Compound; Space group; Functional; Maximum local magnetic moment [μB]; Magnetisation μ_0M [T]; Absolute value of the spin polarization at E_F [%]; E(lowest non-FM order) − E(FM) [meV per magnetic atom]
Mn2Hg15S3; C2/m, No. 12; r2SCAN+rVV10; 3.95; 0.00; 0.0; -12